## monolayer GeS stacked on monolayer ZrSeS
r²SCAN+rVV10 with HSE06 band edges results
remark: this method failed a lab check: barrier for holes
valence band offset (bottom layer relative to the top layer): -0.623 eV

## monolayer HfNCl stacked on monolayer PtTeS
r²SCAN+rVV10 with HSE06 band edges results
remark: this method failed a lab check: barrier for holes
valence band offset (bottom layer relative to the top layer): 0.949 eV

## Sb2Te2Se on HfNBr
r²SCAN+rVV10 with HSE06 band edges results
remark: this method failed a lab check: barrier for holes
valence band offset (bottom layer relative to the top layer): -1.82 eV

## HfSeS on PdS2
r²SCAN+rVV10 with HSE06 band edges results
remark: this method failed a lab check: barrier for holes
valence band offset (bottom layer relative to the top layer): -0.0926 eV

## monolayer SrFI stacked on monolayer TiNBr
r²SCAN+rVV10 with HSE06 band edges results
remark: this method failed a lab check: barrier for holes
valence band offset (bottom layer relative to the top layer): 0.246 eV

## Mo0.25W0.75S2 on WTe2
r²SCAN+rVV10 with HSE06 band edges results
remark: this method failed a lab check: barrier for holes
valence band offset (bottom layer relative to the top layer): 1.19 eV

## monolayer SnSe stacked on monolayer GeBi₂Te₄
r²SCAN+rVV10 with HSE06 band edges results
remark: unreliable, as it has next to no gap; this method failed a lab check: barrier for holes
valence band offset (bottom layer relative to the top layer): -0.562 eV

## monolayer CdCl₂ stacked on monolayer MgPSe₃
r²SCAN+rVV10 with HSE06 band edges results
remark: this method failed a lab check: barrier for holes
valence band offset (bottom layer relative to the top layer): 2.36 eV

## monolayer ZrSe₃ stacked on monolayer HgI₂
r²SCAN+rVV10 with HSE06 band edges results
remark: this method failed a lab check: barrier for holes
valence band offset (bottom layer relative to the top layer): -0.672 eV

## Mg(OH)2 on Mo0.5W0.5S2
r²SCAN+rVV10 with HSE06 band edges results
remark: this method failed a lab check: barrier for holes
valence band offset (bottom layer relative to the top layer): -0.367 eV

## monolayer ZrS₂ stacked on monolayer ZrSeS
r²SCAN+rVV10 with HSE06 band edges results
remark: this method failed a lab check: barrier for holes
valence band offset (bottom layer relative to the top layer): 0.742 eV

## monolayer InSe stacked on monolayer MoSe₂
r²SCAN+rVV10 with HSE06 band edges results
remark: this method failed a lab check: barrier for holes
valence band offset (bottom layer relative to the top layer): 0.820 eV